DFT results

α-cristobalite SiO₂(101) slab with single (Q3) silanols at a coverage of 4.9 nm⁻², C atom (in C3H7Cl2Si; bonded to 3 H and C) of the adsorbed product of the step O-H* + Si(nPr)Cl3 → O-Si(nPr)Cl2* + HCl, areal coverage of 0.61 per square nanometer by PBEsol ΔSCF on r²SCAN+rVV10 geometries (remark: its lab check passed, but had no case like this; the product may have lower forms) → core-level C 1s binding energy (from the vacuum level of the adsorbate-free surface, calibrated to one measured line) 290.14 eV